{"formula": "dissociation of adsorbed BHOC(CH₃)(CHC(CH₃)(O)) into acac* and BH* on Ru(0001)", "case": "acac: acetylacetonate", "xc": "harmonic transition-state theory on rev-vdW-DF2", "remark": "this method missed its lab check on barriers", "log10 of the forward rate coefficient in s⁻¹ at 200 °C": 0.1, "log10 of the forward rate coefficient in s⁻¹ at 300 °C": 2.3, "log10 of the forward rate coefficient in s⁻¹ at 400 °C": 3.9, "log10 of the reverse rate constant in s⁻¹ at 300 °C, per site at unit coverages": 7.3}